Calculated properties

[MS1] Y2TaNbSi2 (#115): formation energy from the elements = -0.58 eV/atom
[revTPSS] C10H15N3S8 (#1) (remark: doubtful: it includes the strain energy of another functional's geometry): formation energy from the elements = 0.04 eV/atom
[MACE-MPA-0 (machine-learned potential)] CuPtNi2Al2 (#38): formation energy from the elements = -0.51 eV/atom
[SevenNet-l3i5+D3(BJ) (machine-learned potential)] ordered Sn0.75Si0.25O2 (#21): formation energy from the elements = -1.82 eV/atom
[SevenNet-0 (machine-learned potential)] Mg2Hg3Zn2Te7 (#160): formation energy from the elements = -0.47 eV/atom
[DFT (LDA)] Co3Ge2Te2 (R-3m) (remark: doubtful: it includes the strain energy of another functional's geometry): formation energy from the elements = 0.11 eV/atom
[AM05] Mg5Pt6Al (#71) (remark: doubtful: it includes the strain energy of another functional's geometry): formation energy from the elements = -0.85 eV/atom
[DFT-PBEsol] V2CrSi6 (#21): formation energy from the elements = -0.54 eV/atom
[hybrid DFT (HSE06)] Ru4Rh2NiAl7 (C2/m): formation energy from the elements = -1.06 eV/atom
[rev-vdW-DF2] LiYBr4 (#10): formation energy from the elements = -2.03 eV/atom
[PET-OMat-S (machine-learned potential)] Mn4Ni5 (#139) (remark: not the ground state): formation energy from the elements = -0.01 eV/atom
[RPA@r2SCAN] Au3In (#139): formation energy from the elements = -0.14 eV/atom
[rMS-RPBEl] GaB2NSb2 (#156): formation energy from the elements = 0.25 eV/atom
[r2SCAN-L] Cu2PbSe2Te (#44) (remark: doubtful: it includes the strain energy of another functional's geometry): formation energy from the elements = -0.21 eV/atom
[PET-OMat-S (machine-learned potential)] CdZn5S4Te2 (#146): formation energy from the elements = -0.65 eV/atom
[DFT-PBEsol] Na2YScTe4 (#10): formation energy from the elements = -1.24 eV/atom
[PET-MAD-S 1.6 (machine-learned potential)] Hf2CTe (#194): formation energy from the elements = -0.99 eV/atom
[BEEF-vdW] CuAgHgSnTe4 (#82): formation energy from the elements = -0.13 eV/atom
[DFT (r2SCAN)] Mg5Ag6Al (#71): formation energy from the elements = -0.19 eV/atom
[DFT (r2SCAN)] SrCaFeSnO6 (#216): formation energy from the elements = -2.29 eV/atom
[PET-OMat-S (machine-learned potential)] Hg3Zn2S5 (Cm): formation energy from the elements = -0.39 eV/atom
[RPA@r2SCAN] Ti3Pt3GeSi2 (#44): formation energy from the elements = -0.90 eV/atom
[revTPSS] Ta4Ru2NiAl9 (#99) (remark: doubtful: it includes the strain energy of another functional's geometry): formation energy from the elements = -0.23 eV/atom
[SevenNet-0 (machine-learned potential)] scandium niobate (#115): formation energy from the elements = -2.90 eV/atom